Calculated properties

With rigid-ion Morse (force field), we obtain for BaSrTiSnO6 (space group Pmmm, #47) (at p = 2.5 GPa) (remark: without LO-TO splitting) a top optical phonon of 771 cm-1.